Calculated properties

Compound & Functional & Result \\
\hline
P6$_3$mc BeO (0001)A/R-3c LaAlO$_3$ (0001) interface & r2SCAN+rVV10 & ideal work of separation 1.87 J/m2; shortest nearest-neighbour distance across the interface 1.63 angstrom; dipole potential step across the interface 0.745 eV \\
Fm-3m Al (100)/P6$_3$/mmc PtSb (10-10) interface & r2SCAN+rVV10 & ideal work of separation 1.85 J/m2; shortest nearest-neighbour distance across the interface 2.45 angstrom; contact potential difference Φ(Al) − Φ(PtSb) -0.312 eV \\
P63/mmc Cr2AlC(0001) on P63/mmc Zr(0001) & r2SCAN+rVV10 & ideal work of separation 4.68 J/m2; shortest nearest-neighbour distance across the interface 2.58 angstrom; contact potential difference Φ(Cr$_2$AlC) − Φ(Zr) 0.358 eV \\
Pmmn Ag$_3$Sn (100)/R-3m Bi (0001) interface & r2SCAN+rVV10 & ideal work of separation 0.743 J/m2; shortest nearest-neighbour distance across the interface 2.88 angstrom; contact potential difference Φ(Ag$_3$Sn) − Φ(Bi) 0.426 eV \\